Computed values

| Formula | Space group | Case | Functional | Remark | Result |
|---|---|---|---|---|---|
| wurtzite AlN | P63mc | +2% biaxial strain in the (0001) plane | LAK | - | hole mass (harmonic mean over directions) 0.696 m_e; energy relative to the unstrained cell 12.05 meV/atom; mean in-plane stress, positive in tension 9.252 GPa |
| antifluorite Li<sub>2</sub>O | - | - | GW (G₀W₀@PBE) | - | theoretical smallest direct gap 7.848 eV |
| Li<sub>3</sub>As | P6<sub>3</sub>/mmc | - | GGA-PBE | - | theoretical band gap 0.65 eV |
| B<sub>4</sub>P<sub>3</sub>N | P-43m | - | PET-OMat-S (machine-learned potential) | - | shear modulus (Hill average) 176.5 GPa; Young's modulus (Hill average) 397.2 GPa; highest zone-centre vibration of the computed cell 861.2 cm⁻¹; energy of mixing from BP and BN in the F-43m structure 347.2 meV/atom; Poisson's ratio (Hill average) 0.126; Vickers hardness (empirical estimate) 26.65 GPa |
| Bi<sub>2</sub>Tl<sub>2</sub>Te<sub>3</sub>Se | Cm | - | GGA-PBE | - | mean electron effective mass 0.11 m_e |
| AlAgTi<sub>2</sub> | P3m1 | - | PET-MAD-S 1.6 (machine-learned potential) | - | formation energy -0.05 eV/atom |
| hcp Y | - | biaxial ε<sub>∥</sub> = +0.5%, (0001) plane | AM05 | without LO-TO splitting | highest zone-center phonon frequency 157 cm-1 |
| Sr<sub>2</sub>AsI | R-3m | - | mBJ | - | theoretical band gap 2.04 eV |